| crystal | symmetry | case | method | result |
|---|---|---|---|---|
| Ni2B | P63/mmc | - | DFT (r2SCAN) | density of states N(E) averaged over approximately EF ± 0.4 eV 0.570 states/eV per atom |
| NaAgCd2In2S6 | Pc | 2 + 2 superlattice | hybrid DFT (HSE06) | theoretical E_gap 1.79 eV |